First-principles data

| formula | symmetry | system | method | volume [Å³/atom] |
|---|---|---|---|---|
| Fe3Co2Ni | P-3m1 | - | r2SCAN+rVV10 | 11 |
| Ge2TeS6 | C2/c | - | r2SCAN+rVV10 | 23 |
| InGa5N4 | Cm | - | r²SCAN | 14 |
| Ge12Si5 | Fd-3m | NM calculation | r²SCAN | 25 |